Q: What does r2SCAN+rVV10 give for rearranged, initially bare β-Si₃N₄(0001) with 1.3 N/nm² each replaced by 3 F (1.50 nm² cell) (remark: a rebuilt layer, which a real surface needn't reach)?
A: The N_broken (back bonds, per cell) is 3.

Task: estimate the r2SCAN+rVV10 result for H-adsorbed Cu(110) (θ = 2.8 H/nm², initially adsorbate-free surface) (0.72 nm² cell).
Answer: N_broken (back bonds, per cell) 0.0

Task: estimate the r2SCAN+rVV10 result for fluorinated wurtzite ZnO(0001), with 5.6 bridging F per nm², after adsorbing 1.8 HF per nm² (1.08 nm² cell) (remark: a rebuilt layer, which a real surface needn't reach; the polar slab has an unscreened field).
Answer: N_broken (back bonds, per cell) 6

Q: What does r2SCAN+rVV10 give for initially bare Si(111), with adatoms and rest atoms (2×2), after adsorbing 3.9 H per nm² (1.53 nm² cell)?
A: The N_broken (back bonds, per cell) is 0.0.